Computed values

Compound; Space group; Case; Theory; Result; measured
BaCu₃Sb₂; P-1, no. 2; NSP calculation; r2SCAN; "mass density 7.02 g/cm3; E_coh per atom 3.55 eV per atom; N(E_F) 0.292 per eV per atom"; -
CaMg₂As₂; P-3m1, no. 164; -; r2SCAN; "mass density 3.41 g/cm3; energy relative to the most stable decomposition products -107 meV atom⁻¹; E_coh per atom 3.39 eV per atom"; density = 3.4 g/cm³ (Al2CaSi2 type, X-ray density)
CaMg₂Au; Cmcm, no. 63; -; r2SCAN; "mass density 4.97 g/cm3; energy relative to the most stable decomposition products -8 meV atom⁻¹; E_coh per atom 2.76 eV per atom; N(E_F) 0.45 per eV per atom"; -
CsSb4O6I; P6/mmm; -; r2SCAN+rVV10; "mass density 5.02 g/cm3; energy relative to the most stable decomposition products 37 meV atom⁻¹; E_coh per atom 3.98 eV per atom"; -
CrW7(P2O7)8; P-1; -; r2SCAN+U; "mass density 4.36 g/cm3; energy relative to the most stable decomposition products 4 meV atom⁻¹"; -
ArEr9Ni18Al27; P6/mmm; no spin; r2SCAN; "mass density 6.53 g/cm3; N(E_F) 0.335 per eV per atom"; -
LaAuTl₂; Cmcm, no. 63; -; r2SCAN+rVV10; "mass density 12.12 g/cm3; energy relative to the most stable decomposition products 56 meV atom⁻¹; E_coh per atom 3.68 eV per atom; N(E_F) 0.44 per eV per atom"; -
Cr₁₇Cu₁₈Al₁₈; P4mm, no. 99; NSP calculation; r2SCAN; "mass density 6.32 g/cm3; E_coh per atom 3.73 eV per atom; N(E_F) 0.381 per eV per atom"; -
SmAgO₂; R-3m, no. 166; -; r2SCAN; "mass density 6.78 g/cm3; energy relative to the most stable decomposition products 12 meV atom⁻¹"; -
Mg₇NiO₈; P4/mmm, no. 123; -; r2SCAN; "mass density 4.00 g/cm3; energy relative to the most stable decomposition products 2 meV atom⁻¹; E_coh per atom 5.21 eV per atom"; -
Sr₃Pt₂Ga; Pnma, no. 62; -; r2SCAN; "mass density 7.02 g/cm3; energy relative to the most stable decomposition products 20 meV atom⁻¹; E_coh per atom 4.07 eV per atom; N(E_F) 0.54 per eV per atom"; -
Pr₂(CN₂)NBr; Cmmm, no. 65; -; HSE06; "mass density 5.40 g/cm3; energy relative to the most stable decomposition products -66 meV atom⁻¹"; -
AlZr4N3; P63/mmc; -; r2SCAN; "mass density 6.34 g/cm3; energy relative to the most stable decomposition products 22 meV atom⁻¹; E_coh per atom 6.67 eV per atom; N(E_F) 0.24 per eV per atom"; -
Sb₈S₃; R-3m, no. 166; -; r2SCAN+rVV10; "mass density 5.80 g/cm3; energy relative to the most stable decomposition products 59 meV atom⁻¹; E_coh per atom 2.96 eV per atom; N(E_F) 0.05 per eV per atom"; -
Dy₂InTe; R-3m, no. 166; -; r2SCAN+rVV10; "mass density 8.19 g/cm3; energy relative to the most stable decomposition products 89 meV atom⁻¹; N(E_F) 0.37 per eV per atom"; -
AlGeSb; P-3m1, no. 164; -; r2SCAN+rVV10; "mass density 4.46 g/cm3; energy relative to the most stable decomposition products 155 meV atom⁻¹; E_coh per atom 3.54 eV per atom; N(E_F) 0.05 per eV per atom"; -
Ra₄GeSiS₈; Pmc2₁, no. 26; -; r2SCAN+rVV10; "mass density 5.39 g/cm3; energy relative to the most stable decomposition products 0 meV atom⁻¹; E_coh per atom 4.65 eV per atom"; -
double perovskite Sr₂LaBiO₆; -; -; r2SCAN+rVV10; "mass density 6.54 g/cm3; energy relative to the most stable decomposition products -16 meV atom⁻¹; E_coh per atom 5.43 eV per atom"; -
CuMgInTe₃; I-42d, no. 122; -; r2SCAN; "mass density 5.15 g/cm3; energy relative to the most stable decomposition products 15 meV atom⁻¹; E_coh per atom 3.05 eV per atom"; -
Na₂HgSiTe₄; I-42m, no. 121; -; r2SCAN+rVV10; "mass density 5.58 g/cm3; energy relative to the most stable decomposition products 26 meV atom⁻¹; E_coh per atom 2.75 eV per atom"; -
Ti10CoSnSb4; I422; -; r2SCAN; "mass density 6.63 g/cm3; energy relative to the most stable decomposition products 12 meV atom⁻¹; E_coh per atom 4.57 eV per atom; N(E_F) 0.73 per eV per atom"; -
BaCd₂P₂; P-3m1, no. 164; -; r2SCAN; "mass density 5.47 g/cm3; energy relative to the most stable decomposition products -85 meV atom⁻¹; E_coh per atom 2.95 eV per atom"; -
Cu₆MgS₆; R-3m, no. 166; -; r2SCAN; "mass density 4.63 g/cm3; energy relative to the most stable decomposition products 31 meV atom⁻¹; E_coh per atom 3.76 eV per atom; N(E_F) 0.38 per eV per atom"; -
FeCoP; Pnma, no. 62; -; r2SCAN; "mass density 7.51 g/cm3; energy relative to the most stable decomposition products -30 meV atom⁻¹; E_coh per atom 4.68 eV per atom; N(E_F) 0.25 per eV per atom"; -